First-principles data

formula	symmetry	functional	computed electronic band gap [eV]
In2PdNi	No. 123	hybrid DFT (HSE06)	0.0